formula, symmetry, functional, result
tetragonal La5Ru2Pd, I4/mcm, DFT (r2SCAN), number of 4d electrons per palladium atom in filled states 9.3; DOS-weighted average of E − E_F over occupied Pd 4d states -2.92 eV
triclinic BaSrCeCrO6, P1, r2SCAN+U, number of 5p electrons per barium atom in filled states 5.9; barycentre of the filled part of the Ba 5p band referenced to the valence band edge E_v -10.84 eV; number of 5d electrons per cerium atom in filled states 1.6; barycentre of the filled part of the Ce 5d band referenced to the valence band edge E_v -3.01 eV; number of 4f electrons per cerium atom in filled states 0.9; barycentre of the filled part of the Ce 4f band referenced to the valence band edge E_v -1.65 eV
monoclinic Ac2(CN2)Se2, C2/m, DFT (r2SCAN), number of 6d electrons per actinium atom in filled states 1.5; barycentre of the filled part of the Ac 6d band referenced to the valence band edge E_v -2.68 eV; number of 5f electrons per actinium atom in filled states 0.4; barycentre of the filled part of the Ac 5f band referenced to the valence band edge E_v -2.21 eV; number of 2p electrons per carbon atom in filled states 1.9; barycentre of the filled part of the C 2p band referenced to the valence band edge E_v -5.27 eV
CsRb2UF6, R3, r2SCAN+U, number of 5f electrons per uranium atom in filled states 3.2; barycentre of the filled part of the U 5f band referenced to the valence band edge E_v -0.09 eV; number of 2p electrons per fluorine atom in filled states 5.6; barycentre of the filled part of the F 2p band referenced to the valence band edge E_v -6.37 eV
trigonal TiNb3Ga2C2, P3m1, DFT (r2SCAN), number of 3d electrons per titanium atom in filled states 2.8; DOS-weighted average of E − E_F over occupied Ti 3d states -2.67 eV; number of 4d electrons per niobium atom in filled states 4.1; DOS-weighted average of E − E_F over occupied Nb 4d states -3.25 eV; number of 4s electrons per gallium atom in filled states 1.1; DOS-weighted average of E − E_F over occupied Ga 4s states -6.39 eV
trigonal LiLaZn2Ge2, P-3m1, DFT (r2SCAN), number of 5d electrons per lanthanum atom in filled states 2.3; DOS-weighted average of E − E_F over occupied La 5d states -2.75 eV; number of 4f electrons per lanthanum atom in filled states 0.2; DOS-weighted average of E − E_F over occupied La 4f states -1.62 eV; number of 3d electrons per zinc atom in filled states 10; DOS-weighted average of E − E_F over occupied Zn 3d states -7.86 eV
Am3O4Br, Cmcm, DFT (r2SCAN), number of 4p electrons per bromine atom in filled states 5.3; barycentre of the filled part of the Br 4p band referenced to the valence band edge E_v -4.10 eV
monoclinic LiEu2IrO6, P21/c, DFT (r2SCAN), number of 5d electrons per europium atom in filled states 1.1; DOS-weighted average of E − E_F over occupied Eu 5d states -4.07 eV; number of 4f electrons per europium atom in filled states 6.4; DOS-weighted average of E − E_F over occupied Eu 4f states -0.90 eV; number of 5d electrons per iridium atom in filled states 6.2; DOS-weighted average of E − E_F over occupied Ir 5d states -5.17 eV
tetragonal La2PdGa4Al3, P-4m2, DFT (r2SCAN), number of 4s electrons per gallium atom in filled states 1.0; DOS-weighted average of E − E_F over occupied Ga 4s states -6.90 eV; number of 4p electrons per gallium atom in filled states 2.2; DOS-weighted average of E − E_F over occupied Ga 4p states -3.08 eV; number of 3p electrons per aluminum atom in filled states 2.0; DOS-weighted average of E − E_F over occupied Al 3p states -3.59 eV
NaTl2BiF6, P21/c, DFT (r2SCAN), number of 6s electrons per thallium atom in filled states 1.9; barycentre of the filled part of the Tl 6s band referenced to the valence band edge E_v -2.30 eV; number of 6p electrons per thallium atom in filled states 0.4; barycentre of the filled part of the Tl 6p band referenced to the valence band edge E_v -2.86 eV; number of 6s electrons per bismuth atom in filled states 1.8; barycentre of the filled part of the Bi 6s band referenced to the valence band edge E_v -7.08 eV
Fr2AmBr4, I4/mmm, r2SCAN+rVV10, number of 6d electrons per americium atom in filled states 1.3; number of 5f electrons per americium atom in filled states 7.0; barycentre of the filled part of the Am 5f band referenced to the valence band edge E_v -0.25 eV; number of 4p electrons per bromine atom in filled states 5.5; barycentre of the filled part of the Br 4p band referenced to the valence band edge E_v -4.54 eV
orthorhombic Mg5Pd6Au, Immm, DFT (r2SCAN), number of 4d electrons per palladium atom in filled states 9.6; DOS-weighted average of E − E_F over occupied Pd 4d states -3.03 eV; number of 5d electrons per gold atom in filled states 9.8; DOS-weighted average of E − E_F over occupied Au 5d states -4.57 eV
Ba2ZrTiS6, R-3m, DFT (r2SCAN), number of 5p electrons per barium atom in filled states 6.0; barycentre of the filled part of the Ba 5p band referenced to the valence band edge E_v -12.95 eV; number of 4d electrons per zirconium atom in filled states 2.8; number of 3d electrons per titanium atom in filled states 2.6; number of 3p electrons per sulfur atom in filled states 4.9; barycentre of the filled part of the S 3p band referenced to the valence band edge E_v -2.44 eV
orthorhombic ordered ScTe0.25Se0.75, Pmmm, DFT (r2SCAN), number of 4p electrons per selenium atom in filled states 4.8; DOS-weighted average of E − E_F over occupied Se 4p states -5.26 eV
orthorhombic La5V3O7S6, Pmmn, DFT (r2SCAN), number of 2p electrons per oxygen atom in filled states 4.7; DOS-weighted average of E − E_F over occupied O 2p states -4.52 eV; number of 3p electrons per sulfur atom in filled states 4.7; DOS-weighted average of E − E_F over occupied S 3p states -3.38 eV
monoclinic Er(OH)2Cl, P21/m, r2SCAN+rVV10, number of 5d electrons per erbium atom in filled states 1.2; barycentre of the filled part of the Er 5d band referenced to the valence band edge E_v -2.98 eV; number of 2p electrons per oxygen atom in filled states 4.9; barycentre of the filled part of the O 2p band referenced to the valence band edge E_v -2.94 eV; number of 1s electrons per hydrogen atom in filled states 0.3; barycentre of the filled part of the H 1s band referenced to the valence band edge E_v -5.65 eV
monoclinic C7H5BiMoO2, C2/c, r2SCAN+rVV10, number of 6s electrons per bismuth atom in filled states 1.8; barycentre of the filled part of the Bi 6s band referenced to the valence band edge E_v -9.90 eV; number of 6p electrons per bismuth atom in filled states 3.0; barycentre of the filled part of the Bi 6p band referenced to the valence band edge E_v -1.35 eV; number of 2p electrons per oxygen atom in filled states 4.5; barycentre of the filled part of the O 2p band referenced to the valence band edge E_v -6.46 eV
orthorhombic La4SnGeN, Cmcm, DFT (r2SCAN), number of 5p electrons per tin atom in filled states 3.1; DOS-weighted average of E − E_F over occupied Sn 5p states -1.68 eV; number of 4s electrons per germanium atom in filled states 1.4; DOS-weighted average of E − E_F over occupied Ge 4s states -7.87 eV; number of 4p electrons per germanium atom in filled states 3.1; DOS-weighted average of E − E_F over occupied Ge 4p states -1.70 eV
orthorhombic La3B4, Immm, DFT (r2SCAN), number of 5d electrons per lanthanum atom in filled states 2.1; DOS-weighted average of E − E_F over occupied La 5d states -1.89 eV; number of 4f electrons per lanthanum atom in filled states 0.1; DOS-weighted average of E − E_F over occupied La 4f states -1.68 eV; number of 2p electrons per boron atom in filled states 2.4; DOS-weighted average of E − E_F over occupied B 2p states -3.54 eV
rhombohedral RbAc2PaS6, R3, r2SCAN+rVV10, number of 5f electrons per protactinium atom in filled states 1.7; barycentre of the filled part of the Pa 5f band referenced to the valence band edge E_v -0.84 eV; number of 3p electrons per sulfur atom in filled states 4.6; barycentre of the filled part of the S 3p band referenced to the valence band edge E_v -1.29 eV
tetragonal Zr5Si2Bi, I4/mcm, DFT (r2SCAN), number of 4d electrons per zirconium atom in filled states 3.2; DOS-weighted average of E − E_F over occupied Zr 4d states -1.58 eV; number of 3p electrons per silicon atom in filled states 2.9; DOS-weighted average of E − E_F over occupied Si 3p states -2.89 eV; number of 6s electrons per bismuth atom in filled states 1.5; DOS-weighted average of E − E_F over occupied Bi 6s states -11.68 eV
double perovskite La2ZnPtO6, -, DFT (r2SCAN), number of 5d electrons per lanthanum atom in filled states 1.1; barycentre of the filled part of the La 5d band referenced to the valence band edge E_v -3.43 eV; number of 4f electrons per lanthanum atom in filled states 0.2; barycentre of the filled part of the La 4f band referenced to the valence band edge E_v -2.40 eV; number of 3d electrons per zinc atom in filled states 9.9; barycentre of the filled part of the Zn 3d band referenced to the valence band edge E_v -5.22 eV
Ho2SbO2, I4/mmm, DFT (r2SCAN), number of 5d electrons per holmium atom in filled states 1.4; DOS-weighted average of E − E_F over occupied Ho 5d states -4.47 eV; number of 5s electrons per antimony atom in filled states 1.7; DOS-weighted average of E − E_F over occupied Sb 5s states -8.96 eV; number of 5p electrons per antimony atom in filled states 3.8; DOS-weighted average of E − E_F over occupied Sb 5p states -1.98 eV
trigonal Sc4Sn2CN, P-3m1, DFT (r2SCAN), number of 2p electrons per carbon atom in filled states 3.5; DOS-weighted average of E − E_F over occupied C 2p states -2.22 eV; number of 2p electrons per nitrogen atom in filled states 4.2; DOS-weighted average of E − E_F over occupied N 2p states -4.22 eV